monoclinic TlLiKCl3 (#11)
functional: r2SCAN+rVV10
conduction-band density-of-states effective mass: 3.0 m0
conduction band effective density of states Nc at 300 K: 1.3e+20 per cm³
energy distance from the lowest conduction band to the next: 0.00 eV
hole effective mass mh*: 10 m0
m*_DOS,h: 12 m0
valence-band effective DOS at 300 K: 1e+21 per cm³